Simulation summary

Within rev-vdW-DF2, the intralayer S interstitial in freestanding monolayer 2H-WS2 under 4% biaxial tensile strain (remark: the same atoms are lower as another defect; not checked against measurements) is found to have a binding energy of the free neutral atom to the sheet (positive if bound) of -1.26 eV.

Within r2SCAN+rVV10, isolated Hf adatom on an unsupported InSe monolayer (remark: the same atoms are lower as another defect; not checked against measurements) is found to have a binding energy of the free neutral atom to the sheet (positive if bound) of 4.68 eV.